Calculated properties

N dangling bond (backed by three Ga) with O in place of the N near the interface of SiO2 on the polar faces of GaN, 1.1 Å inside GaN from interface 2, SiO2/GaN on the (000-1) N face / r2SCAN (remark: one site in one model; shallow levels aren't counted) / charge state with the lowest formation energy at every Fermi level in the GaN gap: 0.00 e